Simulation summary

PdAuTeO<sub>6</sub> [C2/c], for T = 300 K; r2SCAN; phonon frequency below which 50% of the heat is carried 60 1/cm; phonon frequency below which 90% of the heat is carried 165 1/cm
RbCaAs [P4/nmm]; r²SCAN and r²SCAN+rVV10; static dielectric constant 11
MoO2Cl2·H2O [Pmn21], holes; r²SCAN+SOC; 300 K Seebeck coefficient when doped to 1e+18 carriers per cubic centimeter 765 μV/K; 300 K Seebeck coefficient when doped to 1e+19 carriers per cubic centimeter 567 μV/K; 300 K Seebeck coefficient when doped to 1e+20 carriers per cubic centimeter 371 μV/K; 300 K Seebeck coefficient when doped to 1e+21 carriers per cubic centimeter 187 μV/K
johachidolite CaAlB<sub>3</sub>O<sub>7</sub>, for T = 600 K; r2SCAN; phonon frequency below which 50% of the heat is carried 160 1/cm; phonon frequency below which 90% of the heat is carried 680 1/cm
Ba<sub>2</sub>Sn intermetallic [Pnma]; r²SCAN+SOC (remark: The undoped crystal's own electrons and holes change the coefficient by 10 μV/K or more up to 10¹⁹ per cm³ at 600 K and up to 10²⁰ at 900 K, and the second set's often at heavier doping and lower temperature too. Those values, of which some even have their sign reversed, hang on the gap, and on giving electrons and holes the same relaxation time. r2SCAN usually makes a gap too narrow. HSE06 gives these bands a gap of 0.38 eV); intrinsic conductivity per unit relaxation time (σ/τ) at T = 300 K 0.010 ×10¹⁸ per Ω m s; intrinsic conductivity per unit relaxation time (σ/τ) at T = 600 K 0.28 ×10¹⁸ per Ω m s; intrinsic conductivity per unit relaxation time (σ/τ) at T = 900 K 1.1 ×10¹⁸ per Ω m s
Zn3B7O13Cl [R3c]; r2SCAN; frequency ω of the strongest infrared-active mode 996 1/cm; maximum IR mode intensity 2677 km/mol; sum of IR intensities 20632 km/mol; highest polar LO phonon frequency 1415 1/cm
pyrite-type OsS2 [Pa-3], electrons; r²SCAN+SOC (remark: The undoped crystal's own electrons and holes change the coefficient by 10 μV/K or more up to 10¹⁹ per cm³ at 300 K, up to 10¹⁹ at 600 K and up to 10²⁰ at 900 K, and the second set's often at heavier doping and lower temperature too. Those values hang on the gap, and on giving electrons and holes the same relaxation time. r2SCAN usually makes a gap too narrow. HSE06 gives these bands a gap of 0.67 eV); (PF/τ)_max (300 K) 1.8 ×10¹⁰ W/(m K² s); (PF/τ)_max (600 K) 4.8 ×10¹⁰ W/(m K² s); (PF/τ)_max (900 K) 8.5 ×10¹⁰ W/(m K² s)
LiMnPO<sub>4</sub> [Cmcm], for T = 300 K; r²SCAN+U; a-axis lattice thermal conductivity 6.2 W/mK; κ<sub>L</sub>,b 5.4 W/mK; c-axis lattice thermal conductivity 6.3 W/mK
Ca2MgTeO6 [P21/c]; r2SCAN; r.m.s. amplitude of vibration of tellurium parallel to the a axis at 298 K 0.052 angstrom; rms vibrational amplitude of Te in the b direction at 298 K 0.052 angstrom; u<sub>rms</sub>,∥c(Te, 298 K) 0.052 angstrom; r.m.s. amplitude of vibration of oxygen parallel to the a axis at 298 K 0.079 angstrom; rms vibrational amplitude of O in the b direction at 298 K 0.080 angstrom; u<sub>rms</sub>,∥c(O, 298 K) 0.080 angstrom
Ba2ZnSbP [P21/m], holes; r²SCAN+SOC (remark: The undoped crystal's own electrons and holes change the coefficient by 10 μV/K or more up to 10¹⁸ per cm³ at 600 K and up to 10¹⁹ at 900 K, and the second set's often at heavier doping and lower temperature too. Those values hang on the gap, and on giving electrons and holes the same relaxation time. r2SCAN usually makes a gap too narrow. HSE06 gives these bands a gap of 0.92 eV); 900 K Seebeck coefficient when doped to 1e+18 carriers per cubic centimeter 198 μV/K; 900 K Seebeck coefficient when doped to 1e+19 carriers per cubic centimeter 323 μV/K; 900 K Seebeck coefficient when doped to 1e+20 carriers per cubic centimeter 167 μV/K; 900 K Seebeck coefficient when doped to 1e+21 carriers per cubic centimeter 23 μV/K
Ba3V2Se8 [R-3m], electrons; HSE06+SOC; 900 K Seebeck coefficient when doped to 1e+18 carriers per cubic centimeter -758 μV/K; 900 K Seebeck coefficient when doped to 1e+19 carriers per cubic centimeter -575 μV/K; 900 K Seebeck coefficient when doped to 1e+20 carriers per cubic centimeter -376 μV/K; 900 K Seebeck coefficient when doped to 1e+21 carriers per cubic centimeter -178 μV/K
ordered Mg<sub>0.5</sub>Zn<sub>0.5</sub>Se [P3m1]; r²SCAN+rVV10; NN Zn–Se separation 2.45 angstrom; NN Mg–Se separation 2.52 angstrom
CaB<sub>6</sub> (calcium boride) [Pm-3m], valence-band holes; r²SCAN+SOC (remark: The undoped crystal's own electrons and holes change the coefficient by 10 μV/K or more up to 10²⁰ per cm³ at 300 K, up to 10²⁰ at 600 K and up to 10²⁰ at 900 K, and the second set's often at heavier doping and lower temperature too. Those values hang on the overlap, and on giving electrons and holes the same relaxation time. r2SCAN can close a real gap. HSE06 gives these bands a gap of 0.37 eV); 900 K Seebeck coefficient when doped to 1e+18 carriers per cubic centimeter 17 μV/K; 900 K Seebeck coefficient when doped to 1e+19 carriers per cubic centimeter 23 μV/K; 900 K Seebeck coefficient when doped to 1e+20 carriers per cubic centimeter 78 μV/K; 900 K Seebeck coefficient when doped to 1e+21 carriers per cubic centimeter 95 μV/K
BaTl2 [P63/mmc], holes; r²SCAN+SOC (remark: The undoped crystal's own electrons and holes change the coefficient by 10 μV/K or more up to 10²⁰ per cm³ at 300 K, up to 10²⁰ at 600 K and up to 10²¹ at 900 K, and the second set's often at heavier doping and lower temperature too. Those values, of which some even have their sign reversed, hang on the overlap, and on giving electrons and holes the same relaxation time. r2SCAN can close a real gap. HSE06 gives these bands no gap); 900 K Seebeck coefficient when doped to 1e+18 carriers per cubic centimeter -37 μV/K; 900 K Seebeck coefficient when doped to 1e+19 carriers per cubic centimeter -36 μV/K; 900 K Seebeck coefficient when doped to 1e+20 carriers per cubic centimeter -26 μV/K; 900 K Seebeck coefficient when doped to 1e+21 carriers per cubic centimeter 28 μV/K
Ag2InAsS4 [P1]; r2SCAN (remark: signs depend on the cell's orientation); piezoelectric charge coefficient d21 1.3 pC/N; piezoelectric charge coefficient d22 12.3 pC/N; piezoelectric charge coefficient d23 0.3 pC/N; piezoelectric charge coefficient d24 -21.1 pC/N; piezoelectric charge coefficient d25 -3.2 pC/N; piezoelectric charge coefficient d26 -5.0 pC/N
CaZnO<sub>2</sub> (calcium zinc oxide) [Pnma], conduction-band electrons; HSE06+SOC; 300 K Seebeck coefficient when doped to 1e+18 carriers per cubic centimeter -364 μV/K; 300 K Seebeck coefficient when doped to 1e+19 carriers per cubic centimeter -177 μV/K; 300 K Seebeck coefficient when doped to 1e+20 carriers per cubic centimeter -51 μV/K